DFT results

otherwise H-terminated Si(110), gain peak (mostly the Si-H stretch of SiH3 bonded to Si) in the infrared difference spectrum (after less before, reacting groups only, field normal to the surface, 20 cm-1 line width) of the step SiH4(g) → SiH3* + H* (at two bonded surface atoms (bare Si and bare Si)), 1.3 nm² cell by r²SCAN+rVV10 (remark: not checked against measurements; this method's intensities are noisy on Si and Ge, and weak ones by twofold or more; the product may have lower forms) → ΔI_IR gained per cell (equal-height single line) 27 km/mol
(101) surface of α-cristobalite SiO2 with 4.9 Q³ silanols/nm², gain peak (mostly the symmetric C-H stretch of CH3 bonded to C) in the infrared difference spectrum (after less before, reacting groups only, field normal to the surface, 20 cm-1 line width) of the step O-H* + Ru(EtCp)(dmpd) → O-Ru(EtCp)* + Hdmpd (dmpd = 2,4-dimethylpentadienyl), 1.6 nm² cell by r²SCAN+rVV10 (remark: not checked against measurements; the product may have lower forms) → ΔI_IR gained per cell (equal-height single line) 1.4 km/mol